{"formula": "MoIr₅", "sg": "Cmmm, orthorhombic", "case": "at 4 GPa", "xc": "r²SCAN", "longest distance from Ir to its first shell of neighbours [Å]": 2.812, "change in volume [%]": -1.078}